Calculated properties

LuNi, (010) film, about 8 Å thick, with Sc for the outermost Lu by r2SCAN → work function 3.72 eV
A15 V3Ge [Pm-3n] by HSE12s → density of states within about 0.4 eV of the Fermi level 0.892 states/eV per atom